Calculated properties

According to harmonic transition-state theory on r²SCAN+rVV10//rev-vdW-DF2, the reaction HCOOH* + O* → HCOO* + OH* on Ru(10-11) (remark: the same calculation in rev-vdW-DF2 missed its lab check on barriers) has a log10 of the forward rate constant in s⁻¹ (200 °C, per site at unit coverages) of 12.6, a log10 of the forward rate constant in s⁻¹ (300 °C, per site at unit coverages) of 12.9, a log10 of the forward rate constant in s⁻¹ (400 °C, per site at unit coverages) of 13.0 and a log10 of the backward rate constant in s⁻¹ (300 °C, per site at unit coverages) of 7.7.

At the harmonic transition-state theory on optB88-vdW//rev-vdW-DF2 level, SiHF* → SiH* + F* on Mo(111) (remark: the same calculation in rev-vdW-DF2 missed its lab check on barriers) shows a log10 of the forward rate constant in s⁻¹ (200 °C) of 10.9, a log10 of the forward rate constant in s⁻¹ (300 °C) of 11.3, a log10 of the forward rate constant in s⁻¹ (400 °C) of 11.5 and a log10 of the backward rate constant in s⁻¹ (300 °C, per site at unit coverages) of 7.5.